BaVAs2O8 (C2/m), +1% biaxial strain in the (001) plane, other dimensions held
functional: HSE06
max. atomic spin moment m_s: 0.987 μ_B

cubic Li-Zr-Ni-In compound LiZrNiIn (P4̄3m)
functional: SG4
volume per atom: 16.3 Å³/atom

Co2B (I4/mcm), spins alternating (001) planes
functional: PBEsol
computed band-gap energy: 0.00 eV
observed: Co2B (I4/mcm): band gap = 0 eV (a metal, no gap)

orthorhombic lanthanum indium selenide (La₄In₅Se₁₃) (Pbam)
functional: r2SCAN+D4
volume per atom: 26.9 Å³/atom

6R-TaS₂, under biaxial strain of -1.5% in the (0001) plane
functional: r2SCAN+D3(BJ)
a-axis length: 3.291 Å
length of lattice vector c: 35.90 Å
calculated density: 7.250 g/cc
mean nearest-neighbour (NN) spacing: 2.453 Å
distance from sulfur to the closest atom in its first coordination shell: 2.450 Å
maximum first-shell bond length around sulfur: 2.459 Å
observed: unstrained TaS2 (hR6, R3m): a = 3.335, c = 35.85 Å (hexagonal cell); unstrained TaS2 (hexagonal): density = 6.86 g/cm³ (298 K)

Ba2CdO3 (Pnma)
functional: BLYP
volume per atom: 19.5 Å³/atom

orthorhombic tin lead silicide (Sn₅Pb₂Si₃) (Imm2), under biaxial strain of +1% in the (001) plane
functional: r2SCAN
a-axis length: 4.403 Å
unit-cell parameter b: 4.492 Å
length of lattice vector c: 31.86 Å
calculated density: 5.755 g/cc
mean nearest-neighbour (NN) spacing: 2.697 Å
distance from tin to the closest atom in its first coordination shell: 2.641 Å

V3MnGa2C2 (P-3m1), P-3m1 order with 17% unlike pairs
functional: WC
net magnetic moment μ: 0.33 μB per atom

rhombohedral Ni-Rh-Al compound Ni₂RhAl₄ (R3̄m)
functional: PET-OMat-S (machine-learned potential)
lowest zone-centre optic mode frequency (negative when imaginary): 149.6 cm-1

orthorhombic La₂Fe₂CoPtB₄ (C222), [001] axis strained uniaxially by -1.5%
functional: r2SCAN
volume per atom: 14.0 Å³/atom

trigonal Al₆Se₅S (P3m1), pressurized to 1 GPa
functional: r2SCAN+D4
volume per atom: 23.7 Å³/atom

MnPd3Ni12 (P4/mmm)
functional: PBEsol
speed of sound (shear waves, polycrystal): 3.089 km/s
θ_D from elastic constants: 457.2 K

orthorhombic barium gallium selenide (BaGa₂Se₄) (Cccm), (010) plane strained biaxially by +2.25%, remaining dimensions unchanged
functional: PBEsol
CBM effective mass: 0.39 m0

rhombohedral AlB₆As₇ (R3)
functional: r2SCAN
elastic stiffness constant C33: 300.3 GPa
elastic stiffness constant C44: 100.5 GPa
Poisson's ratio (Voigt–Reuss–Hill average): 0.164
H_V (empirical estimate): 16.55 GPa
polycrystalline longitudinal sound velocity: 7.452 km/s
speed of sound (shear waves, polycrystal): 4.725 km/s

cubic nickel platinum silicide (NiPt₃Si₈) (Pm3̄m), under biaxial strain of +2.4% in the (110) plane
functional: WC
density of states within about 0.4 eV of the Fermi energy: 0.353 states/eV per atom

monoclinic Ti-W-Al compound Ti₂WAl₂ (C2/m), (001) plane strained biaxially by +2.4%, remaining dimensions unchanged
functional: HSE06
computed band-gap energy: 0.00 eV

TiAl2 (Cmmm), at 3 GPa
functional: r2SCAN-L
computed band-gap energy: 0.00 eV

hexagonal Zr₃PtNiZnAl₃ (P6̄)
functional: MACE-MPA-0 (machine-learned potential)
elastic stiffness constant C44: 77.18 GPa
Poisson's ratio (Voigt–Reuss–Hill average): 0.318
polycrystalline longitudinal sound velocity: 5.186 km/s
speed of sound (shear waves, polycrystal): 2.677 km/s
θ_D from elastic constants: 346.1 K

orthorhombic rubidium telluride (RbTe) (Pbam), [100] axis strained uniaxially by +0.8%
functional: LDA
volume per atom: 36.1 Å³/atom

monoclinic K₂CP₂ (C2/m)
functional: optB88-vdW
computed minimum direct band gap: 1.757 eV

rhombohedral Sc-Co-Pd-Zn compound Sc₄CoPd₂Zn (R3̄m)
functional: MACE-MPA-0 (machine-learned potential)
G_Hill: 36.06 GPa
aggregate Young's modulus Y (VRH): 95.37 GPa
elastic stiffness constant C11: 136.9 GPa
elastic stiffness constant C12: 71.77 GPa
elastic stiffness constant C13: 58.97 GPa
elastic stiffness constant C33: 151.7 GPa

tetragonal Ta-Mn-Ir compound Ta₅Mn₄Ir (P4/mmm)
functional: MACE-MPA-0 (machine-learned potential)
lowest zone-centre optic mode frequency (negative when imaginary): 46.85 cm-1

rhombohedral indium aluminum oxide (InAlO₃) (R3c), under biaxial strain of -1.5% in the (0001) plane
functional: r2SCAN
out-of-plane strain ε_⊥ for the (0001) orientation: 1.074 %

stannite Cu2HgSnSe4 (I-42m), -1% biaxial strain in the (001) plane
functional: r2SCAN
E_strained − E_unstrained: 1.017 meV per atom
⟨σ_∥⟩ (tension positive): -0.602 GPa